When Sn3ZnSeTe3 [Amm2] is calculated with DFT-PBEsol, the Debye temperature (elastic) is 187.2 K.
When KCa2TaO5 [Immm] is calculated with CAM-B3LYP, the Debye temperature (elastic) is 490.3 K.